Task: estimate the HSEsol result for a Pb dopant on an In site (Pb<sub>In</sub>) in InLa<sub>3</sub>Ru (R3c) (1 in every 6 substituted).
Answer: density of states within about 0.4 eV of the Fermi level 0.515 states/eV per atom

Task: estimate the HSE result for Al<sub>8</sub>HfMn<sub>4</sub>Sc (P4/mmm).
Answer: density of states within about 0.4 eV of the Fermi level 0.355 states/eV per atom, spin polarisation near the Fermi level -16.96 % and largest spin moment on one atom 3.514 μB

Task: estimate the HSE result for Hf substituting for Sc (next to 12 Al, 3 La and 1 Sc) in LaSc3Al8 (Cm) (1 in 9).
Answer: density of states within about 0.4 eV of the Fermi level 0.422 states/eV per atom

Task: estimate the GGA-PBEsol result for neutral B at an interstitial site (B<sub>i</sub>) in Ba<sub>2</sub>GaIn<sub>3</sub>Mg<sub>4</sub> (P-4m2) (30 atoms per supercell) (remark: doubtful: it relaxed to a cell whose proportions differ from the given one's by over 8%).
Answer: density of states within about 0.4 eV of the Fermi level 0.566 states/eV per atom